First-principles data

We ran r²SCAN+U on MgNiTiO(PO4)2 (Pnma) and found that its magnetic moment per atom is 0.14 μB per atom. We ran DFT (r2SCAN) on Zr5Mn4Au (P4/mmm) and found that its magnetic moment per atom is 0.00 μB per atom. We ran r²SCAN shifted to the HSE06 gap on HgSnTeO6 (P-31c) and found that its long-wavelength refractive index is 2.03, its ion-clamped dielectric constant is 4.12, its real part of the complex refractive index at 589 nm is 2.10, its optical anisotropy Δn in the long-wavelength limit is 0.029, its birefringence at 589 nm is 0.014 and its direct absorption onset at α = 1 μm⁻¹ is 2.90 eV. We ran DFT (r2SCAN) on HfGeSi (Cmcm) and found that its average volume per atom is 17.0 Å³/atom. We ran r²SCAN+rVV10 on Ba2CaBi2 (Cmc21) and found that its second-order elastic constant C44 is 12.1 GPa, its second-order elastic constant C55 is 19.8 GPa and its second-order elastic constant C66 is 21.2 GPa. When 2H-tantalum diselenide is calculated with r²SCAN+rVV10, the DOS effective mass m_d* of the conduction band is 1.8 m0, the effective conduction band density of states (300 K) is 5.9e+19 per cm³, the CB1–CB2 separation within the CBM spin channel is 0.00 eV, the hole eff. mass is 1.5 m0, the density-of-states mass m_d* for holes is 4.3 m0 and the effective density of states at the valence band edge at 300 K is 2.2e+20 per cm³. When Na3CeEr2S6 (C2/m) is calculated with DFT (r2SCAN), the effective mass of electrons is 0.83 m0. When Ti5S8 (Pm) is calculated with r²SCAN+rVV10, the NN Ti–S separation is 2.37 Å. When V6Mo5Pt (Immm) is calculated with DFT (r2SCAN), the abs. cross section per particle volume (small sphere in water, 400–700 nm) is 9.7 μm²/μm³ and the abs. cross section per particle volume (small sphere in water, 700–1350 nm) is 3.1 μm²/μm³. We ran r²SCAN+SOC on Hg3CdS4 (Pmn21) and found that its magnitude of the valence-band spin splitting is 0.00 meV, its spin-splitting parameter α of the valence band is 0.28 eV Å and its conduction-band spin splitting is 0.00 meV. We ran DFT (r2SCAN) on ScCuAuZn (F-43m) and found that its ⟨q_Bader⟩(Sc) is 1.61 e, its ⟨q_Bader⟩(Cu) is -0.44 e, its ⟨q_Bader⟩(Au) is -1.34 e and its ⟨q_Bader⟩(Zn) is 0.16 e. When K2Li2CdF6 (C2/m) is calculated with DFT (r2SCAN), the DOS effective mass m_d* of the conduction band is 0.65 m0, the effective conduction band density of states (300 K) is 1.3e+19 per cm³, the energy difference between the first and second conduction bands is 3.41 eV, the hole eff. mass is 4.3 m0, the density-of-states mass m_d* for holes is 8.6 m0 and the effective density of states at the valence band edge at 300 K is 6.4e+20 per cm³.